* Cs12Ir3MoF28 in Immm: r²SCAN (remark: the magnetic order is undecided) net magnetic moment 0.00 μB/atom
* Sc6SiSe5 in C2/m: r²SCAN net magnetic moment 0.00 μB/atom
* calcium lanthanum tin nitride Ca2LaSnN in P4/mmm, No. 123: r2SCAN+rVV10 net magnetic moment 0.00 μB/atom
* nickel tin sulfide NiSnS in P213, No. 198: r²SCAN net magnetic moment 0.00 μB/atom
* NbPd6Ag intermetallic in Cmmm, No. 65: r²SCAN net magnetic moment 0.00 μB/atom
* PtPbBi in P2/m: r²SCAN net magnetic moment 0.00 μB/atom
* hafnium lead silicide Hf6Pb2Si in P-62m, No. 189: r²SCAN net magnetic moment 0.00 μB/atom
* lithium cobalt boride Li2Co3B2 in Pbam, No. 55: r²SCAN net magnetic moment 0.00 μB/atom
* MgGeI2Br2 in R-3m, No. 166: HSE06+D3 net magnetic moment 0.00 μB/atom
* CoSc7W12O48 in P1: r²SCAN net magnetic moment 0.00 μB/atom
* MgGeB2O6 in R-3, No. 148: r²SCAN net magnetic moment 0.00 μB/atom
* zinc cobalt tantalum nitride Zn7CoTa16N32 in P1, No. 1: r²SCAN net magnetic moment 0.00 μB/atom
* Sb2OS2 in P-1, No. 2: HSE06+D3 net magnetic moment 0.00 μB/atom
* FeCo6 intermetallic in I4/mmm, No. 139: r²SCAN net magnetic moment 2.05 μB/atom
* cesium sodium sulfide CsNaS3 in Cmc21, No. 36: HSE06 net magnetic moment 0.00 μB/atom
* Ca3MgTe4 in Pm-3m: r2SCAN+rVV10 net magnetic moment 0.00 μB/atom
* cesium thulium copper selenide CsTm2Cu3Se5 in Cmcm, No. 63: r2SCAN+rVV10 (remark: 4f moments left out) net magnetic moment 0.00 μB/atom
* Y3Ag intermetallic in Pnma, No. 62: r²SCAN net magnetic moment 0.00 μB/atom
* SrRu2Sb2 in I4/mmm: r2SCAN+rVV10 net magnetic moment 0.00 μB/atom
* AlAgTeSe in Cc, No. 9: r2SCAN+rVV10 net magnetic moment 0.00 μB/atom
* lithium palladium antimonide LiPd2Sb2 in C2/m, No. 12: r²SCAN net magnetic moment 0.00 μB/atom
* barium copper antimonide BaCuSb2 in P4/nmm, No. 129: r2SCAN+rVV10 net magnetic moment 0.00 μB/atom
* DyPdZn in P-62m: r²SCAN (remark: 4f moments left out) net magnetic moment 0.00 μB/atom
* niobium gallium antimonide Nb5GaSb2 in I4/mcm, No. 140: r²SCAN net magnetic moment 0.00 μB/atom
* lanthanum carbide La2C in R-3m, No. 166: r²SCAN net magnetic moment 0.00 μB/atom
* silver scandium aluminum oxide Ag8ScAl7O16 in P1, No. 1: r²SCAN net magnetic moment 0.00 μB/atom
* ordered Ta0.75Nb0.25C in P-6m2, No. 187: r²SCAN net magnetic moment 0.00 μB/atom
* tantalum rhodium germanide Ta2Rh5Ge in Pbam, No. 55: r²SCAN net magnetic moment 0.00 μB/atom
* PrThCo4 intermetallic in Pmmm, No. 47: r²SCAN (remark: 4f moments left out) net magnetic moment 0.00 μB/atom
* bismuth gallium sulfide Bi3GaS6 in Cmc21, No. 36: r²SCAN net magnetic moment 0.00 μB/atom
* half-Heusler PtYSb: r²SCAN net magnetic moment 0.00 μB/atom
* Pb2Sb2Te4S in P-3m1, No. 164: HSE06+D3 net magnetic moment 0.00 μB/atom